According to r2SCAN+rVV10, t-phase ZrO2 (P42/nmc) with 6.25% Nd (cation-site basis) and 1.56% compensating O vacancies (O-site basis) (film constrained in plane to the (111) net of the polar phase, biaxially strained by +2%, own lowest-energy orientation, alloy modeled by one Zr30Nd2O63 SQS) (remark: the tetragonal cell is distorted, and is tetragonal only on average) has an average Bader charge per Nd atom of 2.22 e, an average Bader charge per Zr atom of 2.69 e and an average Bader charge per O atom of -1.35 e.